reaction Ru(cymene)(tmm)(g) + 2 CH3OH(g) → Ru(s) + 7 C2H4(g) + 2 CO(g), cymene: p-cymene, tmm: trimethylenemethane by r2SCAN+rVV10//rev-vdW-DF2 (remark: this method missed its lab check, putting depositions too far uphill) -> electronic reaction energy 5.82 eV, reaction free energy with each gas at 1 bar (200 °C) 0.53 eV, reaction free energy with each gas at 1 bar (300 °C) -0.45 eV, reaction free energy with each gas at 1 bar (400 °C) -1.41 eV
reaction Rh(EtCp)(cod)(g) + 15/2 N2H4(g) → Rh(s) + 15 HCN(g) + 18 H2(g), cod: 1,5-cyclooctadiene by rev-vdW-DF2 (remark: this method missed its lab check, putting depositions too far uphill) -> electronic reaction energy 18.93 eV, reaction free energy with each gas at 1 bar (200 °C) -2.66 eV, reaction free energy with each gas at 1 bar (300 °C) -6.14 eV, reaction free energy with each gas at 1 bar (400 °C) -9.66 eV
reaction Co(tmeda)Cl2(g) + 3 SiH3N(CH3)2(g) → CoSi2(s) + tmeda(g) + 3 CH3NCH2(g) + SiCl2(g) + 6 H2(g), tmeda: tetramethylethylenediamine by optB88-vdW//rev-vdW-DF2 (remark: this method missed its lab check, putting depositions too far uphill) -> electronic reaction energy 3.58 eV, reaction free energy with each gas at 1 bar (200 °C) -1.44 eV, reaction free energy with each gas at 1 bar (300 °C) -2.30 eV, reaction free energy with each gas at 1 bar (400 °C) -3.18 eV
reaction Ir(acac)3(g) + 3/2 BH3(g) → Ir(s) + 3/2 BH2OC(CH3)(CHC(CH3)(O))(g) + 3/2 Hacac(g), Hacac: acetylacetone (enol), acac: acetylacetonate by rev-vdW-DF2 (remark: this method missed its lab check, putting depositions too far uphill) -> electronic reaction energy -4.00 eV, reaction free energy with each gas at 1 bar (200 °C) -4.51 eV, reaction free energy with each gas at 1 bar (300 °C) -4.63 eV, reaction free energy with each gas at 1 bar (400 °C) -4.74 eV
1:2:4 reaction of gaseous Ni(PF3)4, SiCl4 and H2 yielding one formula unit of solid NiSi2 plus 4 PF3(g) and 8 HCl(g) by optB88-vdW//rev-vdW-DF2 (remark: this method missed its lab check, putting depositions too far uphill) -> electronic reaction energy 7.29 eV, reaction free energy with each gas at 1 bar (200 °C) 3.20 eV, reaction free energy with each gas at 1 bar (300 °C) 2.40 eV, reaction free energy with each gas at 1 bar (400 °C) 1.61 eV
MoF5(g) + 13/4 SiH3Cl(g) → MoSi2(s) + 5/4 SiF4(g) + 13/4 H2(g) + 13/4 HCl(g) by optB88-vdW//rev-vdW-DF2 (remark: this method missed its lab check, putting depositions too far uphill) -> electronic reaction energy -4.49 eV, reaction free energy with each gas at 1 bar (200 °C) -6.03 eV, reaction free energy with each gas at 1 bar (300 °C) -6.33 eV, reaction free energy with each gas at 1 bar (400 °C) -6.63 eV
the reaction Mo(C6H6)2(g) + 24 H2O(g) → Mo(s) + 12 CO2(g) + 30 H2(g) by rev-vdW-DF2 (remark: this method missed its lab check, putting depositions too far uphill) -> electronic reaction energy 9.58 eV, reaction free energy with each gas at 1 bar (200 °C) -4.26 eV, reaction free energy with each gas at 1 bar (300 °C) -6.06 eV, reaction free energy with each gas at 1 bar (400 °C) -7.95 eV
reaction W((CH3)3CN)2(N(CH3)2)2(g) + 2 SiH3CH3(g) → WSi2(s) + 2 CH3C(CH2)CH3(g) + 2 CH3NCH2(g) + 2 HCN(g) + 7 H2(g) by rev-vdW-DF2 (remark: this method missed its lab check, putting depositions too far uphill) -> electronic reaction energy 7.27 eV, reaction free energy with each gas at 1 bar (200 °C) -0.41 eV, reaction free energy with each gas at 1 bar (300 °C) -1.74 eV, reaction free energy with each gas at 1 bar (400 °C) -3.09 eV
reaction 3 RhF6(g) + 17/6 Si3H8(g) → Rh3Si4(s) + 9/2 SiF4(g) + 34/3 H2(g) by RPBE//rev-vdW-DF2 (remark: this method missed its lab check, putting depositions too far uphill) -> electronic reaction energy -48.29 eV, reaction free energy with each gas at 1 bar (200 °C) -53.24 eV, reaction free energy with each gas at 1 bar (300 °C) -54.19 eV, reaction free energy with each gas at 1 bar (400 °C) -55.14 eV